compound, case, functional, remark, result
Ga-Zn-O in the amorphous phase (Ga:Zn at. ratio 1:2), "Zn atom (bonded to 4 O; 3.58 Å from the defect) at interstitial H (charge -1; as H on metal; nearest metals Zn at 1.6 Å, Zn at 1.6 Å, Zn at 2.6 Å, Zn at 2.8 Å and Zn at 3.5 Å)", DFT-r2SCAN, such values missed their lab check; a learned potential made the glass; usually not the lowest form at this charge; includes a lasting rearrangement of the glass, ⁶⁷Zn quadrupolar coupling constant C_Q -22.3 MHz; EFG asymmetry parameter η 0.88
amorphous InGaZnO₄ with a low mass density of 5.53 g cm⁻³, "Zn atom (bonded to 4 O; 3.83 Å from the defect) at an O vacancy (charge 0; the missing O was bonded to 3 In; nearest metals In at 1.8 Å, In at 2.3 Å, In at 2.3 Å, Ga at 3.6 Å and Zn at 3.6 Å)", LAK on r2SCAN geometries, such values missed their lab check; a learned potential made the glass, ⁶⁷Zn quadrupolar coupling constant C_Q 28.2 MHz
amorphous indium gallium zinc oxide with an atomic ratio of In:Ga:Zn = 1:2:1, "Zn atom (bonded to 4 O and 1 H; to 4 O without the defect; 1.74 Å from the defect) at interstitial H (charge -1; as H on metal; nearest metals Ga at 1.7 Å, Zn at 1.7 Å, Ga at 2.5 Å, Zn at 2.7 Å and Ga at 3.0 Å)", DFT-r2SCAN, "such values missed their lab check; a learned potential made the glass; usually not the lowest form at this charge; includes a lasting rearrangement of the glass; the sign means little, as η is near 1", ⁶⁷Zn quadrupolar coupling constant C_Q 11.1 MHz; EFG asymmetry parameter η 0.94
amorphous In-Ga-Zn oxide (In:Ga:Zn = 5:1:6), "Zn atom (bonded to 5 O; to 4 O without the defect; 2.92 Å from the defect) at an O vacancy (charge 0; the missing O was bonded to 2 In and 2 Zn; nearest metals Zn at 2.1 Å, In at 2.3 Å, Zn at 2.3 Å, In at 2.5 Å and Zn at 2.9 Å)", DFT-r2SCAN, such values missed their lab check; a learned potential made the glass; it may ionize in a larger cell, ⁶⁷Zn quadrupolar coupling constant C_Q 15.1 MHz; EFG asymmetry parameter η 0.36